Calculated properties

wurtzite MgTe, +2% uniaxial strain parallel to [11̄00] | PBEsol | hole eff. mass (directional harmonic avg.): 0.442 mₑ | strain energy: 1.319 meV/atom | tension-positive uniaxial stress: 0.650 GPa
InGa₂Al₂P₅ in R3m, #160 | PBEsol | hole eff. mass (directional harmonic avg.): 0.303 mₑ